Cu$_{2}$Al$_{2}$SSe$_{3}$ (space group C2); PET-OMAD-S+D3(BJ) (machine-learned potential); frequency of the lowest Γ-point optical mode (negative values denote imaginary frequencies): 52.50 cm^-1
ordered Hf$_{0.5}$Zr$_{0.5}$S$_{2}$ (space group P$\bar{3}$m1), 1/1 superlattice; LC-ωPBE; calculated electronic band gap: 6.42 eV
RhIn$_{2}$ (space group I4/mcm); DFT (PBEsol); G$_{H}$: 42.25 GPa; VRH Young's modulus: 110.2 GPa; second-order elastic constant C$_{11}$: 137.7 GPa; second-order elastic constant C$_{12}$: 97.34 GPa; second-order elastic constant C$_{13}$: 54.51 GPa; second-order elastic constant C$_{33}$: 156.3 GPa
strontium orthogermanate (space group Ama2); DFT (r2SCAN); frequency of the lowest Γ-point optical mode (negative values denote imaginary frequencies): 71.70 cm^-1; mean electronic dielectric constant ε$_{∞}$: 3.171; n$_{avg}$ (long-wavelength limit, mean over directions): 1.781
CuZn$_{2}$Ga (space group P6$_{3}$/mmc); r2SCAN+SOC; ΔH$_{f}$: -0.01 eV atom⁻¹
Sr2Ni3 (space group Immm); DFT (PBEsol); ρ(300 K): 22.3 μΩ-cm
ScGaAl$_{2}$N$_{4}$ (space group P$\bar{4}$2m); DFT (PBEsol); volume: 11.6 A^3/atom
ZnPtH$_{6}$ (space group R$\bar{3}$); DFT (PBEsol); ΔH$_{f}$: 0.06 eV atom⁻¹
SnGe$_{8}$C$_{3}$ (space group Pmm2); DFT (PBEsol) (remark: without LO-TO splitting); highest-frequency Γ mode without LO–TO splitting: 708 cm^-1
germanium(IV) oxide (space group Pna2$_{1}$), uniaxially strained by +0.5% along [100]; hybrid DFT (HSE06); calculated E$_{g}$^dir: 5.777 eV; strain-induced change in total energy: 0.059 meV/atom; stress along the uniaxial loading direction (positive for tension): 0.232 GPa [lab value: unstrained GeO2 (rutile, P42/mnm): band gap 4.68 eV]
CuHg$_{2}$GaSeS$_{3}$ (space group P1); DFT (r2SCAN); volume: 22.8 A^3/atom
Sc$_{6}$AlN$_{7}$ (space group Immm), -1.6% isotropic strain within the (001) plane; DFT (r2SCAN); frequency of the lowest Γ-point optical mode (negative values denote imaginary frequencies): 114.3 cm^-1